Calculations on W incorporated on the Si sublattice in 4H-carborundum (4H polytype, quasi-cubic (k) Si site, charge +2, no free-carrier scattering, 1e20 defects/cm³) with HSE06 (partly with r²SCAN force constants) + T-matrix and Boltzmann transport (remark: the same calculation in r2SCAN missed its lab check on dopants that give free carriers; the defect's scattering is probably a little low; from a small supercell, whose images affect the defect strongly) yield a mean phonon scattering rate at 2 THz due solely to defect-induced IFC changes of 0.19 ns⁻¹, a mean phonon scattering rate at 3 THz due solely to defect-induced IFC changes of 0.95 ns⁻¹, a mean phonon scattering rate at 4 THz due solely to defect-induced IFC changes of 3.1 ns⁻¹, a mean phonon scattering rate at 6 THz due solely to defect-induced IFC changes of 17 ns⁻¹, a mean phonon scattering rate at 8 THz due solely to defect-induced IFC changes of 59 ns⁻¹ and a mean phonon scattering rate at 12 THz due solely to defect-induced IFC changes of 43 ns⁻¹.